monoclinic hafnium oxide (space group P21/c), As incorporated on the Hf sublattice (As_Hf), charge -2, spin 1/2, about C1 symmetry, nucleus: As with 2 O at 1.85 to 1.86 Å, part of the defect and with the most spin
functional: PBEsol on HSE06 geometries
remark: this charge is never the stable one; the isotropic part lacks core polarization; in a test radical the isotropic part was over 25% off the all-electron value
⁷⁵As isotropic hyperfine coupling constant a_iso: -102 MHz
⁷⁵As anisotropic hyperfine constant b (A∥ = a + 2b): 251 MHz

single Ru adatom on the hcp Ru (10-10) surface, in a larger cell of 165 sites, ideal cut, lowest-energy termination
functional: GGA-PBEsol
remark: not checked against measurements
E^f with respect to bulk: 0.88 eV

a single Ge adatom on Mo(110)
functional: r2SCAN+rVV10
d_min(adatom–Mo) at the saddle point of the lowest-energy hopping path: 2.49 Å
height above the topmost atom of the clean surface at the saddle point of the lowest-barrier hop: 2.01 Å
Bader charge at the saddle point of the lowest-barrier hop: -0.30 e
magnitude of the adatom's Hirshfeld spin moment at the transition state of the lowest-barrier hop: 0.00 μB

SiCl4 on the bare (10-10) surface of wurtzite ZnO, coverage 0.75 per nm², reacted: split into SiCl3 (on O and Zn) and Cl (on Zn), 1 Si-Cl bond opened
functional: HSE06-D3//r2SCAN+rVV10
remark: not checked against measurements; other products may be lower
reactive adsorption energy relative to the gas-phase molecule (negative = exothermic): -2.92 eV